Calculated properties

We ran r²SCAN on orthorhombic FeCo<sub>3</sub>Pt<sub>4</sub> (No. 51) and found that its average QTAIM atomic volume of Fe is 9.6 Å³, its average QTAIM atomic volume of Co is 10.1 Å³ and its average QTAIM atomic volume of Pt is 17.0 Å³.